Calculated properties

RPBE gives diffusion of the interstitial N along the coincidence interface of RuAl(110) with Ta-terminated WC-type TaN(0001) (matched at 6:10 surface cells, rotated by 24.7°, TaN strained by 1.6% and -0.5%) (remark: the same calculation in r2SCAN missed its lab check; an idealized interface) a migration barrier (along [001]) of 1.70 eV, a migration barrier (along [1-10]) of 1.70 eV, a migration barrier in the easiest direction minus the bulk's of 0.06 eV and a migration barrier in the easiest direction minus the bulk's, plus the segregation energy of -1.46 eV.
r²SCAN gives vacancy-mediated lanthanum diffusion in ZrSi₂ (space group Cmcm, No. 63) (on Si's site, paired with a vacancy of Si, axes c < a < b) (remark: not checked against measurements; activation energies built on it missed their lab check) a migration barrier (along [100]) of 2.16 eV, a upper bound on the migration barrier (within the (010) plane) of 2.25 eV and a upper bound on the migration barrier (in all three dimensions) of 3.78 eV.
RPBE predicts that diffusion of the interstitial B in bulk L12 Al3Sc (remark: not checked against measurements) has a migration barrier of 1.57 eV.
PBEsol on r2SCAN geometries predicts that vacancy-mediated iridium diffusion in WSi₂ (space group I4/mmm, No. 139) (starting from Ir on Si's site and a vacancy of Si, whose lowest pair has Ir moved to W's site) (remark: not checked against measurements; an upper bound; sensitive to the numerical settings; activation energies built on it missed their lab check) has a migration barrier (within the (001) plane) of 1.08 eV, a upper bound on the migration barrier (in all three dimensions) of 3.35 eV and a top of the highest hop in which the guest moves (above the lowest guest-vacancy pair) of 0.58 eV.